Simulation summary

Formula	Space group	Case	measured	Functional	Remark	Result
BrHK$_{2}$S	No. 11	neutral S self-interstitial (S$_\text{i}$), 40-atom supercell, referenced to the pure elements	-	PET-MAD-S 1.6 (machine-learned potential)	-	formation enthalpy 0.8 eV
CaPdF5	C2/c	O substituting for F (site 1 of 3), 10% O	-	PBEsol+DMFT	-	largest local d moment surviving at long times in the paramagnet 0.908 μ_B; maximum equal-time d-shell moment 1.247 μ_B
AlGa$_{4}$P$_{2}$Sb$_{3}$	No. 160	Cd-on-Ga substitution (Cd$_\text{Ga}$) (site 3 of 4), 1/16 substitution	-	PBEsol	-	theoretical HOMO-LUMO energy gap ΔE$_{HL}$ 0.000 eV
Pd$_{4}$Pt (110) surface	No. 87	13.0 Å thin film	-	MS-PBEl	-	DOS within ~0.2 eV of E$_{F}$ 1.811 states/eV per atom
CuHfKS$_{3}$	No. 63	Nb-on-Hf substitution (Nb$_\text{Hf}$), 1/6 substitution	-	PBEsol	-	net spin magnetic moment per cell 1 μ_B; largest on-site spin moment 0.554 μ_B
alpha-As2Te3	C2/m	Cd substituting for As (6-fold site), 1 in 12	undoped As2Te3 (C2/m): band gap = 1.0 eV (298 K)	MVS	-	theoretical widest gap in the density of states around E$_{F}$ 0.898 eV; theoretical HOMO-LUMO energy gap ΔE$_{HL}$ 0.000 eV
CrH$_{6}$Rb$_{3}$ (110) surface	No. 225	9.3 Å thin film	-	HSE06	-	conduction band minimum below the vacuum level 1.7 eV
Ag$_{2}$F$_{4}$ORuS	No. 8	-	-	HSE06	doubtful: it includes the strain energy of another functional's geometry	formation energy per atom -1.0 eV atom⁻¹
hexagonal CuS	-	neutral vacant Cu site (Vac$_\text{Cu}$) (3-fold site), 36-atom supercell	-	AM05	-	DOS within ~0.4 eV of E$_{F}$ 0.395 states/eV per atom
Ge$_{2}$NbSc$_{2}$Ti	No. 115	-	-	PBEsol	-	mean atomic volume 18 Å3/atom
AuBa$_{2}$Cu	No. 225	-	-	PET-OMAD-S (machine-learned potential)	without LO-TO splitting	top zone-centre optical mode 88 1/cm
Co3CuAl4	P2/m	-	-	PBEsol+SOC	-	DOS within ~0.2 eV of E$_{F}$ 0.550 states/eV per atom
In$_{5}$NP$_{4}$	No. 82	neutral N on the P site (N$_\text{P}$), 30-atom supercell, referenced to the pure elements	-	N12	doubtful: it includes the strain energy of another functional's geometry	formation enthalpy 1.7 eV
Mg$_{3}$MoO$_{6}$	No. 148	Ta-on-Mo substitution (Ta$_\text{Mo}$) (site 1 of 2), 1/4 substitution	-	rSCAN	-	net spin magnetic moment per cell 1 μ_B; largest on-site spin moment 0.072 μ_B
As$_{2}$BaFeMn (100) surface	No. 119	7.9 Å thin film	-	r²SCAN	doubtful	DOS within ~0.2 eV of E$_{F}$ 0.515 states/eV per atom; spin polarization P close to the Fermi level 36.18 %
Ag$_{4}$O$_{4}$STe	No. 198	Au-on-Ag substitution (Au$_\text{Ag}$) (6-fold site), 1/16 substitution	-	LDA	-	theoretical widest gap in the density of states around E$_{F}$ 0.879 eV; theoretical HOMO-LUMO energy gap ΔE$_{HL}$ 0.879 eV